{"formula": "Zr₄SeS₃", "sg": "I4mm", "xc": "DFT (PBEsol)", "remark": "doubtful", "mixing energy relative to ZrS and ZrSe in the P4/nmm structure [meV atom⁻¹]": 21.51}
{"formula": "Zr₂SeS", "sg": "Imma", "xc": "SCAN", "remark": "doubtful: it includes the strain energy of another functional's geometry", "mixing energy relative to ZrS and ZrSe in the P4/nmm structure [meV atom⁻¹]": 23.97}
{"formula": "Zr₄Se₃S", "sg": "I4mm", "xc": "DFT (PBEsol)", "remark": "doubtful", "mixing energy relative to ZrS and ZrSe in the P4/nmm structure [meV atom⁻¹]": 16.03}